Compound & Symmetry & System & Theory & ΔE vs. the undeformed cell [meV atom⁻¹] & avg. in-plane stress (+ = tension) [GPa] \\
\hline
SiO2 & P6322 & +1.2% biaxial strain in the (0001) plane & non-SCC DFTB (tight binding) & 0.812 & 0.736 \\